ZrCe2Se5 (Pnma)
functional: r²SCAN
effective density of valence states at 300 K: 4.3e+20 per cm³
distance to the next valence band of its spin: 0.00 eV
distance to the valence top of the other spin: 0.36 eV